Calculated properties

When MnN2Se2 (C2/m) (spins parallel) is calculated with PBEsol+SOC, the density of states within about 0.4 eV of the Fermi level is 0.270 states/eV per atom, the largest spin moment on one atom is 2.759 μB and the largest orbital moment on one atom, in size is 0.034 μB.
We ran GGA-PBEsol on AuCu2GaTe4 (Fmm2) and found that its density of states within about 0.4 eV of the Fermi level is 0.507 states/eV per atom.
We ran r²SCAN on Ni2Si (dinickel silicide) (Pnma) (-1.5% biaxial strain in the (100) plane) and found that its density of states within about 0.4 eV of the Fermi level is 0.367 states/eV per atom and its mean in-plane stress, positive in tension is -4.902 GPa.
We ran mBEEF on TiMo3SSe7 (Cm) (at 4 GPa) and found that its density of states within about 0.4 eV of the Fermi level is 0.295 states/eV per atom.
When Ca2CoNi3 (C2/m) (on the lattice of Ca2CoPt3) is calculated with GGA-PBEsol, the density of states within about 0.4 eV of the Fermi level is 1.194 states/eV per atom, the shear modulus (Hill average) is 28.99 GPa, the Young's modulus (Hill average) is 71.57 GPa, the largest spin moment on one atom is 1.564 μB, the Poisson's ratio (Hill average) is 0.234 and the longitudinal speed of sound in a polycrystal is 4.078 km/s.
We ran GGA-PBEsol on ZrRuSi (Ima2) and found that its density of states within about 0.4 eV of the Fermi level is 0.418 states/eV per atom and its energy relative to the P-62m structure is -4.60 meV/atom.
We ran HSE06 on IrPb (Cmcm) and found that its density of states within about 0.4 eV of the Fermi level is 0.361 states/eV per atom.
We ran r²SCAN on MoNbCN (P4/mmm) and found that its density of states within about 0.4 eV of the Fermi level is 0.564 states/eV per atom.